compound  space group  case  theory  result
Ba2SrO3  Cmcm, no. 63  -  r2SCAN+D3(BJ)  ⟨ε∞⟩ 4.056; isotropically averaged refractive index n(λ → ∞) 2.014
MgCd2Sc6Zn3  Cmmm, no. 65  -  DFT-PBEsol  density of states N(E) averaged over approximately EF ± 0.4 eV 0.890 states/eV per atom; arithmetic mean of the Voigt and Reuss shear moduli 38.56 GPa; VRH Young's modulus 98.49 GPa; ω_max(Γ) of the simulation cell 267.4 1/cm; enthalpy of mixing ΔH_mix from the P4/mmm end members MgSc2Zn and CdSc2Zn -2.703 meV atom⁻¹; νH 0.277
In3Al4P4As3  R3m, no. 160  -  DFT (LDA)  formation energy per atom -0.4 eV/atom
Ba2SrCa7Mg2  I4mm  -  DFT-PBEsol  volume 41 Å³/atom
PdAuIn  Imma, no. 74  -  DFT-r2SCAN  formation energy per atom -0.4 eV/atom
CsZnSb  R3m, no. 160  -  TASK  computed min. direct gap 1.371 eV
rhombohedral WS2  -  ε_[11-20] = +3.6%, uniaxial  rev-vdW-DF2  strain energy per atom 14.41 meV atom⁻¹; σ (uniaxial, tension positive) 7.064 GPa
GaVO4  I-4, no. 82  2 GPa  PET-MAD-S 1.6 (machine-learned potential)  volume 16 Å³/atom